DFT results

Formula & Space group & System & Functional & Remark & Formation energy [eV/atom] & measured \\
\hline
orthorhombic iron nickel telluride (Fe2NiTe2) & No. 72 & 2D form, 1 layer & BEEF-vdW & doubtful: it includes the strain energy of another functional's geometry & 0.01 & - \\
tetragonal Fe2Ni10AsP & No. 139 & - & mBEEF & doubtful: it includes the strain energy of another functional's geometry & -0.22 & - \\
orthorhombic intermetallic IrNi5Zn6 & No. 65 & - & r²SCAN & - & -0.25 & - \\
CdMg3Zn2O6 & Cm & - & DFT-LDA & doubtful: it includes the strain energy of another functional's geometry & -2.08 & - \\
orthorhombic Ni10As2TeSe3 & No. 38 & - & r2SCAN+D3(BJ) & - & -0.26 & - \\
rhombohedral indium telluride (In3Te2) & No. 166 & - & r²SCAN & doubtful: it includes the strain energy of another functional's geometry & -0.34 & - \\
hexagonal lutetium oxyselenide & No. 194 & - & SCAN+rVV10 & doubtful: it includes the strain energy of another functional's geometry & -3.39 & - \\
tetragonal intermetallic Hf4Ru5Sn & No. 123 & - & HSE & doubtful: it includes the strain energy of another functional's geometry & -0.89 & - \\
tetragonal titanium nickel silicide (TiNi2Si3) & No. 139 & - & HSE & doubtful: it includes the strain energy of another functional's geometry & -0.56 & - \\
Na3AuO2 & P42/mnm & - & SOGGA & doubtful: it includes the strain energy of another functional's geometry & -1.03 & - \\
orthorhombic stannous sulfide & No. 36 & - & PET-OMat-S (machine-learned potential) & doubtful: it includes the strain energy of another functional's geometry & -0.45 & SnS (Pnma): formation enthalpy -100 kJ/mol (298 K) \\
Zr4V8W4C7N & Fmm2 & - & MACE-MPA-0 (machine-learned potential) & - & -0.37 & - \\
cubic intermetallic Nb6AlSn & No. 200 & - & r²SCAN & - & -0.22 & - \\
triclinic intermetallic Mg2Ag3PdAl4 & No. 1 & - & r²SCAN & - & -0.23 & - \\
Cd2SiGeP3As & P1 & - & HSE & - & -0.20 & - \\
orthorhombic intermetallic TaMoRhCo & No. 69 & - & DFT-LDA & doubtful: it includes the strain energy of another functional's geometry & -0.22 & - \\